| Crystal | Symmetry | System | Method | Remark | Result |
|---|---|---|---|---|---|
| monoclinic ZrO2 | P21/c | Ga on Zr's site, net spin 1 μB at charge 0 and 0 μB at charge -1 | r²SCAN | the same atoms are lower as another defect; the host also self-traps holes; from an extrapolated curve; such barriers missed their lab check, and real ones can be far lower | classical activation energy for hole capture at charge -1, from the CC diagram 0.13 eV; Marcus barrier for valence-band hole capture by the -1 charge state 0.16 eV |
| NiSi | Pnma, no. 62 | pair of substitutional aluminum atoms on the Si sublattice, MnP-type, supercell with 96 lattice sites, 2.72 Å apart after relaxation, sites 2.65 Å apart in the perfect lattice, 2 host neighbours in common | r²SCAN | not checked against measurements | pair binding energy (positive when binding is favorable) -0.061 eV |